{"compound": "PdPtCuAl", "space_group": "Pmmm", "method": "r2SCAN", "magnitude of the Cu quadrupole coupling constant [MHz]": 16.5, "Cu NQR frequency ν_NQR (highest line) [MHz]": 8.34, "principal EFG component Vzz at the Al site [×10²¹ V/m²]": 0.62, "quadrupole asymmetry parameter for aluminum": 0.16, "magnitude of the Al quadrupole coupling constant [MHz]": 2.20, "Al NQR frequency ν_NQR (highest line) [MHz]": 0.657}
{"compound": "KAl₃(SO₄)₂(OH)₆", "space_group": "R-3m", "method": "r2SCAN", "magnitude of the Al quadrupole coupling constant [MHz]": 9.42, "Al NQR frequency ν_NQR (highest line) [MHz]": 2.82, "principal EFG component Vzz at the H site [×10²¹ V/m²]": 3.90, "quadrupole asymmetry parameter for hydrogen": 0.08, "magnitude of the H quadrupole coupling constant [MHz]": 0.270, "H NQR frequency ν_NQR (highest line) [MHz]": 0.208}